CsBaCO3F [P-6m2, no. 187] was studied in SevenNet-0 (machine-learned potential), where its B0 equals 34 GPa.
Within PET-OMat-S (machine-learned potential), YAl2S3 [P-3m1, no. 164] is found to have a B0 of 66 GPa.
Within DFT-r2SCAN, MgYAu2 [Fm-3m] is found to have a B0 of 93 GPa.
Within DFT-PBEsol, BSi2Sb [I-42d, no. 122] is found to have a B0 of 97 GPa.
PtSi [C2/m, no. 12] was studied in DFT-PBEsol, where its B0 equals 181 GPa.
Cu2PdSn [P4/mmm, no. 123] was studied in DFT-PBEsol, where its B0 equals 149 GPa.
Pt3Cu2 [P-3m1, no. 164] was studied in DFT-HSE06, where its B0 equals 215 GPa.
Within SevenNet-l3i5 (machine-learned potential), HfTaMoRu [P4mm, no. 99] is found to have a B0 of 180 GPa.
Within rVV10, Hf2Se4IBr3 [P1] is found to have a B0 of 24 GPa.
Within DFT-HSE06, Na2ZnSiSe2S2 [C2] (remark: doubtful: it relaxed to a cell whose proportions differ from the given one's by over 8%) is found to have a B0 of 32 GPa.
Na3CuAgAuC6 [Cm, no. 8] was studied in PET-MAD-S 1.6 (machine-learned potential), where its B0 equals 46 GPa.
TlBi [P4/mmm, no. 123] was studied in DFT-PBEsol, where its B0 equals 44 GPa.